Computed values

B2 OsHf, -1% biaxial strain in the (111) plane by DFT-PBE => frequency of the lowest Γ-point optical mode (negative values denote imaginary frequencies) 148.2 cm-1
PbCdSSe (R3m, rhombohedral), +1.5% biaxial strain in the (11-20) plane by DFT-PBEsol => lattice strain Δd/d_0 of the (11-20) planes -1.464 %
Cu3Ni (Pm-3m) by LAK => electronic density of states near the Fermi level (within about 0.2 eV) 0.504 states/eV per atom, average v_F 4.999 10⁵ m/s
layered perovskite Sr2MoO4 (I4/mmm), -2.4% uniaxial strain along [110] by DFT-PBEsol => electronic density of states near the Fermi level (within about 0.2 eV) 0.330 states/eV per atom, E_strain 4.448 meV atom⁻¹, uniaxial tensile stress (negative in compression) -4.260 GPa
Ga3AsSb2 (I-4m2, tetragonal), +1.5% biaxial strain in the (001) plane by PET-OMat-S+D3(BJ) (machine-learned potential) => E_strain 3.200 meV atom⁻¹, mean biaxial stress (tension positive) 1.240 GPa
SnAg2Pd (Fm-3m, cubic), on the lattice of PdNi2Sn by DFT-PBEsol => ⟨d_NN⟩ 2.602 angstrom, average nearest-neighbor distance at the 8-coordinate Ag site 2.602 angstrom
NbTi3Si8 (Amm2, orthorhombic) by DFT (LDA) => electronic density of states near the Fermi level (within about 0.4 eV) 0.327 states/eV per atom
MoWS2Se2, sheet, +3.2% uniaxial strain along a shortest lattice vector by DFT-r2SCAN => frequency of the lowest Γ-point optical mode (negative values denote imaginary frequencies) 116.2 cm-1
AgLiS2 (Pnnm, orthorhombic) by DFT-PBEsol => calculated band gap 0.37 eV
MgCr4Te8 (R-3m) by MACE-MPA-0 (machine-learned potential) => formation energy from the elements -0.30 eV per atom
Hg6ZrMg (P-6m2, hexagonal) by PET-OMat-S (machine-learned potential) => atomic volume 22.4 Å^3/atom
MgBNi3 (Pm-3m, cubic) by DFT-PBE => formation energy from the elements -0.27 eV per atom
double perovskite ReSr2LiO6 (Fm-3m, cubic) by HSE06@PBE => calculated lowest direct bandgap 3.514 eV
ordered AlP0.5As0.5 (R3m, rhombohedral), -2.4% biaxial strain in the (0001) plane by PET-MAD-S 1.6 (machine-learned potential) => atomic volume 20.9 Å^3/atom
AlBN2 (R3m), -0.5% biaxial strain in the (0001) plane by PET-MAD-S 1.6 (machine-learned potential) => frequency of the lowest Γ-point optical mode (negative values denote imaginary frequencies) 318.6 cm-1
PbSi3CGe3 (R3m, rhombohedral) by GFN1-xTB (tight binding) => atomic volume 21.2 Å^3/atom